Calculated properties

Compound & Symmetry & System & Functional & Remark & ΔH$_{f}$ [eV/atom] \\
\hline
rhombohedral CdFr$_{4}$P$_{2}$ & R-3m & - & DFT-HSE06 & - & -0.29 \\
TaNbO5 & Pmc21 & - & WC & doubtful: it includes the strain energy of another functional's geometry & -2.72 \\
trigonal Ta$_{3}$Si$_{5}$C$_{8}$ & P3m1 & - & DFT-PBEsol & - & 0.03 \\
tetragonal Sn$_{2}$LaNaO$_{6}$ & P4/mmm & - & DFT-r2SCAN & - & -2.36 \\
tetragonal AuLa$_{5}$S$_{8}$ & I-4 & - & SevenNet-l3i5 (machine-learned potential) & - & -1.90 \\
rhombohedral AuK$_{5}$As$_{2}$ & R-3m & - & DFT-r2SCAN & - & -0.57 \\
tetragonal GaAg$_{2}$Ca$_{3}$ & P4/mmm & - & revTPSS & doubtful: it includes the strain energy of another functional's geometry & -0.29 \\
cubic InRh$_{2}$Fe & Pm-3m & - & DFT-PBEsol & - & -0.19 \\
La2HfRh4Ge3 & P-4m2 & - & DFT-PBEsol & - & -0.92 \\
monoclinic SnCaSb$_{2}$O$_{8}$ & C2/m & - & DFT-r2SCAN & - & -1.97 \\
monoclinic CdNaRbTe$_{2}$ & Cm & - & DFT-r2SCAN & doubtful: it includes the strain energy of another functional's geometry & -0.96 \\
trigonal Mo$_{2}$Ta$_{4}$C$_{3}$ & P3m1 & - & SCAN & doubtful: it includes the strain energy of another functional's geometry & -0.46 \\
tetragonal MgRb$_{2}$Cl$_{2}$Br$_{2}$ & I4/mmm & - & DFT-HSE06 & doubtful: it includes the strain energy of another functional's geometry & -1.96 \\
orthorhombic InAl$_{3}$Au$_{2}$Ag & Amm2 & - & DFT-HSE06 & - & -0.05 \\
Sc2MnCdC & P4/mmm & - & DFT-PBEsol & - & -0.41 \\
Fe3Pt2Pd & Imma & spins ferromagnetic & BEEF-vdW & doubtful: it includes the strain energy of another functional's geometry & -0.16 \\
monoclinic C$_{2}$H$_{8}$CdI$_{2}$N$_{4}$Te$_{2}$ & P2$_{1}$/c & - & r2SCAN+rVV10 & doubtful: it includes the strain energy of another functional's geometry & -0.30 \\
tetragonal Zn$_{8}$Ge & I4/mmm & - & DFT-HSE06 & - & 0.08 \\
BaAg2Bi4 & Cmmm & - & rev-vdW-DF2 & - & -0.19 \\
cubic GaPdRhNi & F-43m & - & DFT-PBEsol & - & -0.36 \\
Ti6CrSb2 & Amm2 & - & OFR2 & doubtful: it includes the strain energy of another functional's geometry & -0.32 \\
triclinic Fe$_{2}$Ta$_{2}$LaSr$_{3}$O$_{12}$ & P1 & FM state & DFT-HSE06 & doubtful: it includes the strain energy of another functional's geometry & -2.87 \\
Ag2IrCl6 & R-3 & - & DFT (LDA) & - & -0.73 \\
rhombohedral ordered Hg$_{0.25}$Mg$_{0.75}$S$_{0.75}$Te$_{0.25}$ & R3m & - & DFT-PBEsol & - & -1.00 \\